DFT results

| Compound | Symmetry | Case | Theory | Remark | Enthalpy of formation [eV per atom] |
|---|---|---|---|---|---|
| Ti2MnPd2CoAl2 | P-4m2 | - | HSE | doubtful | -0.57 |
| rhombohedral Ga2Co4FeMn | R3m | R3m site ordering, fraction of unlike pairs = 75% | MACE-MPA-0 (machine-learned potential) | - | -0.21 |
| ScInS3 | P2/m | - | BLYP | doubtful: it includes the strain energy of another functional's geometry | -1.16 |
| tetragonal ScTlCs2Cl6 | P4/mmm | - | r²SCAN | - | -2.00 |
| hexagonal NbHf2B6 | P6/mmm | - | HSE | - | -1.01 |
| Be2Zn3Se3Te2 | Cm | - | GGA-PBEsol | - | -0.55 |
| hexagonal CoRuNb | P63/mmc | - | r²SCAN+rVV10 | - | -0.18 |
| tetragonal CoIrNb6 | I4/mmm | - | r²SCAN | doubtful: it includes the strain energy of another functional's geometry | -0.13 |
| rhombohedral MgCs4As2 | R-3m | - | HSE | - | -0.46 |
| hexagonal PbGaMo4C2 | P-6m2 | - | GGA-PBEsol | - | -0.02 |
| tetragonal Sn3CuRh | I4mm | - | DFT-LDA | doubtful: it includes the strain energy of another functional's geometry | -0.04 |
| orthorhombic Ga2PtLa | Cmcm | - | r²SCAN | - | -1.03 |